First-principles data

HISS run on interstitial O near the interface of monoclinic HfO2(001) on amorphous SiO2, 5.1 Å into the monoclinic HfO2 from interface 2, bonded to 3 Hf + 1 O at charge +2, bonded to 3 Hf at charge -2 (remark: one site in one model; shallow levels aren't counted; the defect moves or rebonds away from this site) finished: equilibrium defect charge state for E_F at the monoclinic HfO2 VBM = 2 e, charge state of lowest formation energy, Fermi level at the CBM of monoclinic HfO2 = -2 e